Conduction electrons in BaCaMgSb2 [Cmc21] was studied in r2SCAN+SOC (remark: The undoped crystal's own electrons and holes change the coefficient by 10 μV/K or more up to 10¹⁸ per cm³ at 600 K and up to 10¹⁹ at 900 K, and the second set's often at heavier doping and lower temperature too. Those values hang on the gap, and on giving electrons and holes the same relaxation time. r2SCAN usually makes a gap too narrow. HSE06 gives these bands a gap of 0.64 eV), where its peak relaxation-time-normalized power factor at 600 K with S at least 100 μV K⁻¹ in absolute value equals 9.6 ×10¹⁰ W/(m K² s) and its peak relaxation-time-normalized power factor at 900 K with S at least 100 μV K⁻¹ in absolute value equals 19 ×10¹⁰ W/(m K² s).
Conduction electrons in HfW2O8 [P-3m1] was studied in r2SCAN+SOC, where its (S²σ/τ)_max at T = 300 K equals 6.1 ×10¹⁰ W/(m K² s), its (S²σ/τ)_max at T = 600 K equals 18 ×10¹⁰ W/(m K² s) and its (S²σ/τ)_max at T = 900 K equals 33 ×10¹⁰ W/(m K² s).
Within r2SCAN+SOC, holes in PtGeSe4 [C2/m] (remark: The undoped crystal's own electrons and holes change the coefficient by 10 μV/K or more up to 10¹⁸ per cm³ at 600 K and up to 10¹⁹ at 900 K, and the second set's often at heavier doping and lower temperature too. Those values hang on the gap, and on giving electrons and holes the same relaxation time. r2SCAN usually makes a gap too narrow. HSE06 gives these bands a gap of 0.94 eV) is found to have a (S²σ/τ)_max at T = 300 K of 5.5 ×10¹⁰ W/(m K² s), a (S²σ/τ)_max at T = 600 K of 14 ×10¹⁰ W/(m K² s) and a (S²σ/τ)_max at T = 900 K of 26 ×10¹⁰ W/(m K² s).
Within HSE06+SOC, p-type transport in Ag2PdCl4 [Cmce] is found to have a (S²σ/τ)_max at T = 300 K of 15 ×10¹⁰ W/(m K² s), a (S²σ/τ)_max at T = 600 K of 38 ×10¹⁰ W/(m K² s) and a (S²σ/τ)_max at T = 900 K of 51 ×10¹⁰ W/(m K² s).
Within r2SCAN+SOC, conduction electrons in Sr3GeS4 [Pmn21] is found to have a (S²σ/τ)_max at T = 300 K of 9.3 ×10¹⁰ W/(m K² s), a (S²σ/τ)_max at T = 600 K of 27 ×10¹⁰ W/(m K² s) and a (S²σ/τ)_max at T = 900 K of 52 ×10¹⁰ W/(m K² s).
Holes in Y3GaC [Pm-3m] was studied in r2SCAN+SOC (remark: The undoped crystal's own electrons and holes change the coefficient by 10 μV/K or more up to 10²⁰ per cm³ at 300 K, up to 10²⁰ at 600 K and up to 10²¹ at 900 K, and the second set's often at heavier doping and lower temperature too. Those values, of which some even have their sign reversed, hang on the overlap, and on giving electrons and holes the same relaxation time. r2SCAN can close a real gap. HSE06 gives these bands no gap), where its (S²σ/τ)_max at T = 300 K equals 9.7 ×10¹⁰ W/(m K² s), its (S²σ/τ)_max at T = 600 K equals 27 ×10¹⁰ W/(m K² s) and its (S²σ/τ)_max at T = 900 K equals 32 ×10¹⁰ W/(m K² s).
Conduction electrons in BaMgS2 [Pmmn] was studied in HSE06+SOC, where its peak relaxation-time-normalized power factor at 600 K with S at least 100 μV K⁻¹ in absolute value equals 8.9 ×10¹⁰ W/(m K² s) and its peak relaxation-time-normalized power factor at 900 K with S at least 100 μV K⁻¹ in absolute value equals 17 ×10¹⁰ W/(m K² s).
Within HSE06+SOC, p-type transport in Sr4As2O [I4/mmm] is found to have a (S²σ/τ)_max at T = 300 K of 7.6 ×10¹⁰ W/(m K² s), a (S²σ/τ)_max at T = 600 K of 17 ×10¹⁰ W/(m K² s) and a (S²σ/τ)_max at T = 900 K of 31 ×10¹⁰ W/(m K² s).